We ran SevenNet-0 (machine-learned potential) on PbSrHf2O6 [P4/mmm] and found that its formation energy from the elements is -2.99 eV atom⁻¹.
We ran MACE-MPA-0 (machine-learned potential) on Sr3Nb2TiO9 [P-3m1] (-0.75% uniaxial strain along [0001]) and found that its average volume per atom is 13.1 Å^3/atom.